formula & space group & functional & result \\
\hline
Mg₂Rh₁₂B₇ & P6̄, No. 174 & r²SCAN & mean atoms-in-molecules (AIM) basin volume for Mg 5.6 Å3; mean atoms-in-molecules (AIM) basin volume for Rh 15.4 Å3; mean atoms-in-molecules (AIM) basin volume for B 7.4 Å3 \\
apatite-type Cd₅(PO₄)₃Cl & - & r²SCAN & mean atoms-in-molecules (AIM) basin volume for Cd 14.2 Å3; mean atoms-in-molecules (AIM) basin volume for P 2.8 Å3; mean atoms-in-molecules (AIM) basin volume for O 13.6 Å3; mean atoms-in-molecules (AIM) basin volume for Cl 24.2 Å3 \\
WMoO6 & R3m & r²SCAN & mean atoms-in-molecules (AIM) basin volume for W 9.1 Å3; mean atoms-in-molecules (AIM) basin volume for Mo 8.8 Å3; mean atoms-in-molecules (AIM) basin volume for O 15.0 Å3 \\
Sr₂GdCu₂GaO₇ & Ima2, No. 46 & r²SCAN+U & mean atoms-in-molecules (AIM) basin volume for Sr 16.4 Å3; mean atoms-in-molecules (AIM) basin volume for Gd 13.6 Å3; mean atoms-in-molecules (AIM) basin volume for Cu 9.8 Å3; mean atoms-in-molecules (AIM) basin volume for Ga 9.6 Å3; mean atoms-in-molecules (AIM) basin volume for O 13.5 Å3 \\
NaTiVF₆ & C2/c, No. 15 & r²SCAN+U & mean atoms-in-molecules (AIM) basin volume for Na 8.4 Å3; mean atoms-in-molecules (AIM) basin volume for Ti 8.2 Å3; mean atoms-in-molecules (AIM) basin volume for V 10.8 Å3; mean atoms-in-molecules (AIM) basin volume for F 15.3 Å3 \\
SrLaTeSe & R3m, No. 160 & r²SCAN+rVV10 & mean atoms-in-molecules (AIM) basin volume for Sr 19.8 Å3; mean atoms-in-molecules (AIM) basin volume for La 24.5 Å3; mean atoms-in-molecules (AIM) basin volume for Te 45.6 Å3; mean atoms-in-molecules (AIM) basin volume for Se 37.7 Å3 \\
MnPd6Ag & P4/mmm & r²SCAN & mean atoms-in-molecules (AIM) basin volume for Mn 10.7 Å3; mean atoms-in-molecules (AIM) basin volume for Pd 15.9 Å3; mean atoms-in-molecules (AIM) basin volume for Ag 14.9 Å3 \\
Nb₆Mo₅Co & Immm, No. 71 & r²SCAN & mean atoms-in-molecules (AIM) basin volume for Nb 15.0 Å3; mean atoms-in-molecules (AIM) basin volume for Mo 18.2 Å3; mean atoms-in-molecules (AIM) basin volume for Co 15.4 Å3 \\
C₁₉H₁₂BrN₃O₂ & P1̄, No. 2 & r²SCAN+rVV10 & mean atoms-in-molecules (AIM) basin volume for C 10.2 Å3; mean atoms-in-molecules (AIM) basin volume for H 6.3 Å3; mean atoms-in-molecules (AIM) basin volume for O 16.4 Å3; mean atoms-in-molecules (AIM) basin volume for N 11.6 Å3; mean atoms-in-molecules (AIM) basin volume for Br 38.9 Å3 \\
Hf₂RhPd & C2/m, No. 12 & r²SCAN & mean atoms-in-molecules (AIM) basin volume for Hf 14.0 Å3; mean atoms-in-molecules (AIM) basin volume for Rh 22.0 Å3; mean atoms-in-molecules (AIM) basin volume for Pd 22.3 Å3 \\
VCo6Ga5 & Cmmm & r²SCAN & mean atoms-in-molecules (AIM) basin volume for V 9.4 Å3; mean atoms-in-molecules (AIM) basin volume for Co 12.1 Å3; mean atoms-in-molecules (AIM) basin volume for Ga 11.7 Å3 \\
Ca2Pt4CuAl3 & P-4m2 & r²SCAN & mean atoms-in-molecules (AIM) basin volume for Ca 13.2 Å3; mean atoms-in-molecules (AIM) basin volume for Pt 29.8 Å3; mean atoms-in-molecules (AIM) basin volume for Cu 14.1 Å3; mean atoms-in-molecules (AIM) basin volume for Al 7.2 Å3 \\